Computed values

| compound | theory | E_relax for the first trapped electron [eV] | vertical excitation energy of the first trapped electron to the conduction band edge [eV] | E_b [eV] |
|---|---|---|---|---|
| V_O3 (threefold site) adjacent to Sc in HfO2 with Δμ(O) = −2.8 eV | HSE06 | 1.18 | 2.92 | 0.913 |